- scheelite yttrium phosphate: DFT-r2SCAN (remark: the crystal is unstable) energy given off in reacting with ice 0.13 eV per molecule